Simulation summary

formula & symmetry & functional & computed minimum direct band gap [eV] \\
\hline
GdV2O4 & Pnma & HSE06 & 0.80 \\